r2SCAN meta-GGA gives an O atom (bonded to 2 In and 1 Ga at 1.86 to 2.14 Å) in amorphous InGaZnO4 with a low mass density of 4.75 g cm⁻³ (defect-free, quenched sample 8) (remark: such values missed their lab check; a learned potential made the glass) a quadrupole coupling C_Q of ¹⁷O of 4.75 MHz and a field-gradient asymmetry η of 0.51.